{"compound": "h-BN-like GaN with 8.33% La substitution on the cation sublattice, layers constrained to be planar", "system": "-2% biaxial strain relative to the wurtzite phase's (0001) plane, one Ga44La4N48 SQS cell", "method": "HSE06 on r²SCAN+rVV10 geometries", "remark": "not checked against measurements", "energy relative to the wurtzite film [meV per formula unit]": 533.0}
{"compound": "amorphous indium gallium zinc oxide with an atomic ratio of In:Ga:Zn = 3:1:1", "system": "O atom (bonded to 3 Ga; 2.84 Å from the defect) at an O vacancy (charge +2; the missing O was bonded to 2 In and 2 Zn; nearest metals Zn at 2.2 Å, Zn at 2.7 Å, In at 2.9 Å, Ga at 3.1 Å and Ga at 3.1 Å)", "method": "r²SCAN", "remark": "such values missed their lab check; a learned potential made the glass", "quadrupole coupling C_Q of ¹⁷O [MHz]": 5.52, "field-gradient asymmetry η": 0.10}
{"compound": "Nb(CH3)3Cl2 + AlH3 → NbH(CH3)3Cl + AlH2Cl (gas-phase ligand exchange)", "method": "r²SCAN-D4//ωB97X-D3(BJ)", "remark": "not checked against measurements", "reaction enthalpy at 298 K [kJ/mol]": 6.2}
{"compound": "gas-phase ion-pair formation e⁻ + Ir(acac)(C4H6) → Ir(acac)⁻ + 1,3-C4H6⁺ + e⁻", "system": "acac: acetylacetonato, ligand: butadiene", "method": "B2GP-PLYP-D3(BJ)//ωB97X-D3(BJ)", "remark": "not checked against measurements; a ground state's spin is unsure", "thermochemical threshold energy at 0 K [eV]": 12.59}
{"compound": "amorphous indium gallium zinc oxide with an atomic ratio of In:Ga:Zn = 5:1:6", "system": "O atom (bonded to 2 In, 1 Ga and 1 Zn at 1.92 to 2.40 Å), undefected host, quenched structure no. 4", "method": "HSE06 on r²SCAN geometries", "remark": "such values missed their lab check; a learned potential made the glass", "quadrupole coupling C_Q of ¹⁷O [MHz]": -2.79}
{"compound": "an O vacancy in amorphous In-Ga-Zn oxide (In:Ga:Zn = 1:1:2)", "system": "Fermi level at the conduction band minimum, against ½O2", "method": "r²SCAN", "remark": "a learned potential made the glass; not checked against measurements", "standard deviation over samples of the lowest formation energy plus long-range migration barrier (charge +2) [eV]": 0.21}
{"compound": "hydroxyl-covered monoclinic HfO2(-111) with OH densities of 2.3 nm⁻² (terminal) and 2.3 nm⁻² (bridging)", "system": "Hf atom (in HfI3; bonded to 3 I, and to 3 O of the surface) of the adsorbed product of the step O-H* + HfI4 → O-HfI3* + HI, at a coverage of 0.76/nm²", "method": "r²SCAN ΔSCF on r²SCAN+rVV10 geometries", "remark": "not checked against measurements; the product may have lower forms; less sure for a transition metal in a compound", "core-level Hf 4f7/2 binding-energy shift (relative to Hf bonded to 4 I in gaseous HfI4) [eV]": -1.63, "initial-state part of the Hf 4f7/2 shift (relative to Hf bonded to 4 I in gaseous HfI4) [eV]": -1.00, "final-state (screening) part of the Hf 4f7/2 shift (relative to Hf bonded to 4 I in gaseous HfI4) [eV]": -0.63}
{"compound": "CH3COOH adsorbed on clean MgO(100)", "system": "coverage 0.71 per nm², reacted: split into C2H3O2 (on Mg) and H (on O), 1 O-H bond opened", "method": "rev-vdW-DF2//r²SCAN+rVV10", "remark": "other products may be lower", "reactive adsorption energy from the gas (negative if exothermic) [eV]": -1.35}
{"compound": "amorphous InGaZnO4 of low density (5.53 g/cm³)", "system": "O atom (bonded to 2 Ga and 2 Zn at 1.91 to 2.16 Å), defect-free, quenched sample 4", "method": "HSE06 on r²SCAN geometries", "remark": "such values missed their lab check; a learned potential made the glass", "quadrupole coupling C_Q of ¹⁷O [MHz]": 3.79}
{"compound": "amorphous indium gallium zinc oxide with an atomic ratio of In:Ga:Zn = 4:2:3", "system": "O atom (neighbours In at 2.10 Å (which has 5 O), In at 2.15 Å (5 O), In at 2.21 Å (5 O), In at 2.52 Å (6 O); 2.56 Å from the defect) at an O vacancy (charge 0; the missing O was bonded to 3 In; nearest metals In at 1.5 Å, In at 2.1 Å, In at 2.5 Å, Zn at 2.8 Å and Zn at 3.3 Å)", "method": "r²SCAN", "remark": "not checked against measurements; a learned potential made the glass; with the core hole its sign may differ", "initial-state O 1s binding-energy shift (relative to its element's mean in the defect-free film) [eV]": -0.35, "initial-state O 1s binding-energy shift (relative to the same atom without the defect) [eV]": 0.37}
{"compound": "BO/CoAl(110) with mixed Al/Co termination", "method": "rev-vdW-DF2", "remark": "this method missed its lab check", "formation energy (against BH3(g), H2O(g) and H2(g)) [eV]": -2.43}
{"compound": "Al(CH3)2/NiAl(110) with mixed Al/Ni termination", "method": "rev-vdW-DF2", "remark": "this method missed its lab check", "formation energy (against Al(s), CH4(g) and H2(g)) [eV]": 0.21}
{"compound": "gaseous RuCpH(CO)2", "system": "name: dicarbonyl(cyclopentadienyl)hydridoruthenium", "method": "r²SCAN-D4//ωB97X-D3(BJ)", "remark": "not checked against measurements; the ion is at best metastable; a dipole-bound anion wouldn't show in this basis", "adiabatic electron affinity [eV]": 0.31}
{"compound": "aqueous conversion of [Co(C4H13N3)(H2O)3]²⁺ (octahedral, quartet, ligand bound by 3 amine N) to [Co(C4H13N3)(H2O)3]²⁺ (octahedral, doublet, ligand bound by 3 amine N)", "system": "ligand, in any protonation state: diethylenetriamine", "method": "PBE0-D3(BJ)/SMD//B3LYP-D4 with no outer waters", "remark": "not checked against measurements", "standard Gibbs energy change at 25 °C [kJ/mol]": 38.7}
{"compound": "the aqueous cleavage of the Si-N bond of Si(NH2)2F-NH2 (a cluster model of silicon nitride) by acid hydrolysis with H3O⁺", "system": "3 further explicit waters, etchant at 1 mol/L, associative path", "method": "ωB97M-V/SMD//B3LYP-D4", "remark": "this method missed its lab check", "Gibbs energy of the reactant complex relative to the separated reactants (25 °C) [kJ/mol]": -3.5, "Gibbs energy of the first transition state relative to the separated reactants (Si-O forms, 25 °C) [kJ/mol]": 6.5, "Gibbs energy of the first intermediate relative to the separated reactants (adduct, 25 °C) [kJ/mol]": -22.9, "Gibbs energy of the second intermediate relative to the separated reactants (adduct, 25 °C) [kJ/mol]": -22.9, "Gibbs energy of the third intermediate relative to the separated reactants (adduct, 25 °C) [kJ/mol]": -14.9, "Gibbs energy of the fourth intermediate relative to the separated reactants (adduct, 25 °C) [kJ/mol]": -80.7}
{"compound": "Zr-Pt compound Zr9Pt11", "space_group": "I4/m", "system": "cell and coordinates from the r²SCAN meta-GGA", "method": "r²SCAN + Boltzmann transport with a constant mean free path", "remark": "not checked against measurements", "transverse orbital magnetoresistance Δρ/ρ (averaged over three axes, with field times mean free path at 100 T nm) [%]": 3.9, "transverse orbital magnetoresistance Δρ/ρ (averaged over three axes, with field times mean free path at 1000 T nm) [%]": 89, "longitudinal orbital magnetoresistance Δρ/ρ (averaged over three axes, with field times mean free path at 100 T nm) [%]": 1.8, "longitudinal orbital magnetoresistance Δρ/ρ (averaged over three axes, with field times mean free path at 1000 T nm) [%]": 28}
{"compound": "oxygen vacancy in TiN(001)/a-ZrO2/TiN(001) stack with 5.2 extra O atoms per nm²", "system": "in a-ZrO2, 7.8 Å from the outermost atomic plane of the electrode at interface 1, coordinated by 3 Zr, 8.6×10¹³ cm⁻²", "method": "HSE06", "remark": "one site in one model; the defect moves or rebonds away from this site; includes another atom's leaving its site; includes a wider rearrangement of the stack; a lone defect's would differ; not checked against measurements", "formation energy at the electrode's Fermi level (against O2 molecules) [eV]": 2.49, "scavenging energy to move this site's O into the electrode (negative if favourable) (on an inner site of the electrode's N, which is pushed towards the interface or into it) [eV]": 2.32, "scavenging energy to move this site's O into the electrode (negative if favourable) (in a vacancy of N that the electrode already has) [eV]": -1.85, "energy to move this site's O to the nearer interface (negative if favourable) [eV]": 1.37}
{"compound": "vacancy-compensated La-doped Pca2₁ HfO2, La on 18.8% of cation sites and vacancies on 4.69% of O sites", "system": "σ = 0, single SQS configuration, Hf26La6O61", "method": "r²SCAN", "remark": "not checked against measurements; the polar phase is strongly distorted", "lattice constant a [Å]": 5.287, "lattice constant b [Å]": 5.182, "lattice constant c [Å]": 5.181}
{"compound": "wurtzite AlN with Zn replacing Al at the 180° domain wall on (10-10)", "system": "inversion boundary IDB* with zigzag structure, defect with q = -1, periodic wall area 93 Å² per defect, wall moved without bending", "method": "r²SCAN+rVV10", "remark": "not checked against measurements; uncorrected for its images' field, which can attract the wall", "barrier for the wall to step through the defect (easier direction) [eV]": 3.018, "barrier for the wall to step through the defect (harder direction) [eV]": 3.249, "highest overall climb for the wall to pass the defect (easier direction) [eV]": 3.249, "highest overall climb for the wall to pass the defect (harder direction) [eV]": 3.258}
{"compound": "an O vacancy holding one H in amorphous In-Zn oxide (In:Zn = 2:1)", "method": "r²SCAN", "remark": "a learned potential made the glass; not checked against measurements; the RPA puts such levels lower in energy; leaves out sites that trap nothing; some of its traps are shallow in r2SCAN, and may ionise in a larger cell", "standard deviation over sites of the transition level (+1/-1) [eV]": 0.34, "standard deviation over sites of the transition level (+1/-1, after any downhill hop at each charge) [eV]": 0.33}
{"compound": "Ti(HCl)CpNCl adsorbed on N/Ti-terminated TiN(100)", "method": "rev-vdW-DF2", "remark": "this method missed its lab check; some starts fell apart, so it may be short-lived", "formation energy (against Ti(s), CH4(g), HCl(g), NH3(g) and H2(g)) [eV]": 2.68}
{"compound": "reaction IrF6* + Zn* → IrF5* + ZnF* on the Ir(111) surface", "method": "RPBE//rev-vdW-DF2", "remark": "this method puts whole depositions too far uphill", "reaction energy (each species adsorbed separately) [eV]": -1.28}
{"compound": "elementary step Co(CH2CHCH2)(CO)* + * → Co(CH2CHCH2)* + CO* on Co(0001)", "method": "optB88-vdW//rev-vdW-DF2", "remark": "this method puts whole depositions too far uphill", "reaction energy (each species adsorbed separately) [eV]": 0.09}
{"compound": "amorphous indium gallium zinc oxide with an atomic ratio of In:Ga:Zn = 2:1:3", "system": "H atom (neighbours Ga at 1.59 Å (which has 3 O), Zn at 1.81 Å (3 O), In at 2.39 Å (4 O); nearest O at 2.58 and 2.65 Å) at an O vacancy holding one H (charge -1; as H on metal; the missing O was bonded to 1 In, 1 Ga and 2 Zn; nearest metals In at 1.9 Å, Ga at 1.9 Å, Zn at 2.4 Å, Zn at 2.4 Å and Zn at 3.4 Å)", "method": "r²SCAN", "remark": "such values missed their lab check, which had only other elements; a learned potential made the glass; it may ionize in a larger cell; metals trap two of the electrons, and in HSE06 such forms are almost never as stable as charge +1", "quadrupole coupling C_Q of ²H [MHz]": 0.076, "field-gradient asymmetry η": 0.38}